| Crystal | Symmetry | Functional | Result |
|---|---|---|---|
| RhPdO2 | P63/mmc, no. 194 | r²SCAN | phonon-limited resistivity at 300 K along the best direction in r2SCAN 9.83 μΩ cm; ratio of the highest to the lowest resistivity by direction in r2SCAN 120.69; phonon-limited resistivity at 77 K by Ziman's formula in r2SCAN 2.80 μΩ cm; rise of the phonon-limited resistivity with temperature at 300 K in r2SCAN 0.36 % per K; Drude lifetime of the electrons at 300 K in r2SCAN 29.9 fs; plasma energy in r2SCAN 3.34 eV |
| Y2PSe | R-3m, no. 166 | r²SCAN | phonon-limited resistivity at 300 K along the best direction in r2SCAN 16.24 μΩ cm; ratio of the highest to the lowest resistivity by direction in r2SCAN 1.5; phonon-limited resistivity at 77 K by Ziman's formula in r2SCAN 2.58 μΩ cm; rise of the phonon-limited resistivity with temperature at 300 K in r2SCAN 0.37 % per K; Drude lifetime of the electrons at 300 K in r2SCAN 12.8 fs; plasma energy in r2SCAN 4.58 eV |
| NiCuZn | I4mm | r²SCAN | phonon-limited resistivity at 300 K along the best direction in r2SCAN 3.08 μΩ cm; ratio of the highest to the lowest resistivity by direction in r2SCAN 1.37; phonon-limited resistivity at 77 K by Ziman's formula in r2SCAN 0.57 μΩ cm; rise of the phonon-limited resistivity with temperature at 300 K in r2SCAN 0.36 % per K; Drude lifetime of the electrons at 300 K in r2SCAN 31.7 fs; plasma energy in r2SCAN 6.40 eV |
| In3Lu | Pm-3m, no. 221 | r²SCAN | phonon-limited resistivity at 300 K along the best direction in r2SCAN 12.09 μΩ cm; ratio of the highest to the lowest resistivity by direction in r2SCAN 1; phonon-limited resistivity at 77 K by Ziman's formula in r2SCAN 2.52 μΩ cm; rise of the phonon-limited resistivity with temperature at 300 K in r2SCAN 0.34 % per K; Drude lifetime of the electrons at 300 K in r2SCAN 8.8 fs; plasma energy in r2SCAN 6.77 eV |
| Nb2BeBP | P-6m2 | r²SCAN | phonon-limited resistivity at 300 K along the best direction in r2SCAN 22.65 μΩ cm; ratio of the highest to the lowest resistivity by direction in r2SCAN 1.63; phonon-limited resistivity at 77 K by Ziman's formula in r2SCAN 2.17 μΩ cm; rise of the phonon-limited resistivity with temperature at 300 K 0.45 % per K; Drude lifetime of the electrons at 300 K in r2SCAN 29.2 fs; plasma energy in r2SCAN 2.34 eV |
| LaNiSi | I41md | r²SCAN | phonon-limited resistivity at 300 K along the best direction in r2SCAN 101.52 μΩ cm; ratio of the highest to the lowest resistivity by direction in r2SCAN 1.62; phonon-limited resistivity at 77 K by Ziman's formula in r2SCAN 18.94 μΩ cm; rise of the phonon-limited resistivity with temperature at 300 K in r2SCAN 0.36 % per K; Drude lifetime of the electrons at 300 K in r2SCAN 5.7 fs; plasma energy in r2SCAN 2.70 eV |
| Al3Ir4Mg | I4/mmm, no. 139 | r²SCAN | phonon-limited resistivity at 300 K along the best direction in r2SCAN 1.57 μΩ cm |
| LiPd4InSi | P4/mmm | r²SCAN | phonon-limited resistivity at 300 K along the best direction in r2SCAN 5.06 μΩ cm; ratio of the highest to the lowest resistivity by direction in r2SCAN 1.92; phonon-limited resistivity at 77 K by Ziman's formula in r2SCAN 1.23 μΩ cm; rise of the phonon-limited resistivity with temperature at 300 K in r2SCAN 0.37 % per K; Drude lifetime of the electrons at 300 K in r2SCAN 21.4 fs; plasma energy in r2SCAN 5.54 eV |
| GaYb | Pm-3m, no. 221 | r²SCAN | phonon-limited resistivity at 300 K along the best direction in r2SCAN 15.27 μΩ cm |
| Hg2MgY | Fm-3m, no. 225 | r²SCAN | phonon-limited resistivity at 300 K along the best direction in r2SCAN 10.56 μΩ cm; ratio of the highest to the lowest resistivity by direction in r2SCAN 1; phonon-limited resistivity at 77 K by Ziman's formula in r2SCAN 2.21 μΩ cm; rise of the phonon-limited resistivity with temperature at 300 K in r2SCAN 0.35 % per K; Drude lifetime of the electrons at 300 K in r2SCAN 13.4 fs; plasma energy in r2SCAN 5.89 eV |
| Rh3InPbS2 | R-3m | r²SCAN | phonon-limited resistivity at 300 K along the best direction in r2SCAN 63.10 μΩ cm |
| RhCaGeH | P4/nmm, no. 129 | r²SCAN | phonon-limited resistivity at 300 K along the best direction in r2SCAN 16.89 μΩ cm; ratio of the highest to the lowest resistivity by direction in r2SCAN 2.38; phonon-limited resistivity at 77 K by Ziman's formula in r2SCAN 3.16 μΩ cm; rise of the phonon-limited resistivity with temperature at 300 K in r2SCAN 0.38 % per K; Drude lifetime of the electrons at 300 K 23.1 fs; plasma energy in r2SCAN 3.18 eV |
| TaTiS2 | P-6m2, no. 187 | r²SCAN | phonon-limited resistivity at 300 K along the best direction in r2SCAN 14.65 μΩ cm; ratio of the highest to the lowest resistivity by direction in r2SCAN 1.39; phonon-limited resistivity at 77 K by Ziman's formula in r2SCAN 1.98 μΩ cm; rise of the phonon-limited resistivity with temperature at 300 K in r2SCAN 0.40 % per K; Drude lifetime of the electrons at 300 K in r2SCAN 12.6 fs; plasma energy in r2SCAN 4.64 eV |
| Lu2RhPd | Fm-3m | r²SCAN | phonon-limited resistivity at 300 K along the best direction in r2SCAN 6.79 μΩ cm; ratio of the highest to the lowest resistivity by direction in r2SCAN 1; phonon-limited resistivity at 77 K by Ziman's formula in r2SCAN 1.42 μΩ cm; rise of the phonon-limited resistivity with temperature at 300 K in r2SCAN 0.344 % per K; Drude lifetime of the electrons at 300 K in r2SCAN 19.6 fs; plasma energy in r2SCAN 6.07 eV |
| Zr2AsN | P63/mmc | r²SCAN | phonon-limited resistivity at 300 K along the best direction in r2SCAN 20.17 μΩ cm; ratio of the highest to the lowest resistivity by direction in r2SCAN 1.4; phonon-limited resistivity at 77 K by Ziman's formula in r2SCAN 2.11 μΩ cm; rise of the phonon-limited resistivity with temperature at 300 K in r2SCAN 0.416 % per K; Drude lifetime of the electrons at 300 K 23.2 fs; plasma energy in r2SCAN 3.08 eV |
| SrPd2P2 | I4/mmm | r²SCAN | phonon-limited resistivity at 300 K along the best direction in r2SCAN 13.86 μΩ cm; ratio of the highest to the lowest resistivity by direction in r2SCAN 2.62; phonon-limited resistivity at 77 K by Ziman's formula 4.45 μΩ cm; rise of the phonon-limited resistivity with temperature at 300 K in r2SCAN 0.36 % per K; Drude lifetime of the electrons at 300 K in r2SCAN 8.4 fs; plasma energy in r2SCAN 4.96 eV |